Formula	System	Functional	Remark	Result
low-cristobalite SiO2(101) with 4.9 single silanol groups per nm², then 1.2 HCl per nm² added	recoil ejection of H2O from the surface, H2O with 1 O-Si bond to the surface given a translational kick straight out along the normal, its O starting 1.40 Å under the highest atom, in a 1.63 nm² cell at 0 K	r2SCAN molecular dynamics	not checked against measurements; may be off, as the trajectory didn't conserve energy well	outward translational energy of desorbed H2O (estimated, 7.274 eV recoil) 0.17 eV
amorphous HfO2 with 6.7 OH per nm², then modified (added HCl: 0.8 per nm²)	recoil ejection of H2O from the surface, H2O with 1 O-Hf bond to the surface given a translational kick straight out along the normal, its O starting 0.73 Å under the highest atom, in a 1.19 nm² cell at 0 K	r2SCAN molecular dynamics	not checked against measurements; may be off, as the trajectory didn't conserve energy well; a learned potential made the glass	outward translational energy of desorbed H2O (estimated, 1.911 eV recoil) 0.03 eV